Computed values

Ca<sub>3</sub>Na<sub>3</sub>P<sub>2</sub>Sb (P-62m)
functional: PBEsol
remark: without LO-TO splitting
highest optical phonon frequency at Γ: 247 cm⁻¹